With r2SCAN, we obtain for YAg5Te4 (P2/c) an electronic permittivity by r2SCAN of 11.65.

Calculations on the (0001) face of ReTaO<sub>6</sub> (R3, rhombohedral) with r2SCAN (remark: may be polar) yield a surface energy of 1.1 J/m².